LaSiBr [P-3m1, trigonal] by r²SCAN+D4 -> sliding barrier ΔE_slide 0.86 meV/Å^2, interlayer sliding barrier (at the harder gap if there are two) 0.86 meV/Å^2